Simulation summary

- Co substituting for Al at the Σ3 (111)[1-10] symmetric tilt grain boundary in CsCl-type IrAl, substituting on the most compressed Al site, one solute atom per 0.62 nm²: r2SCAN (remark: not checked against measurements; the solute relaxes over 1 Å off that site) segregation energy relative to a substitutional site in bulk IrAl (negative = favorable segregation) 0.63 eV